{"formula": "β-CeZnPO", "case": "-0.75% (10-10) biaxial strain", "xc": "PBEsol", "ε⊥ (normal to the (10-10) plane) [%]": 0.520}
{"formula": "MgTe", "sg": "#225", "case": "+0.5% [001] uniaxial strain", "xc": "CHGNet 0.3.0 (machine-learned potential)", "strain energy Es [meV atom⁻¹]": 0.064, "uniaxial tensile stress (negative in compression) [GPa]": 0.148}
{"formula": "SrRu₂O₆", "sg": "#162", "xc": "PBEsol+DMFT", "maximum PM-phase persistent d-shell moment [Bohr magnetons]": 0.811, "largest instantaneous d-shell magnetic moment [Bohr magnetons]": 1.865, "quasiparticle mass renormalization": 1.963}
{"formula": "Ag2TiSSe2", "sg": "Cmc21", "xc": "r²SCAN", "mean atomic volume [A^3/atom]": 23.9}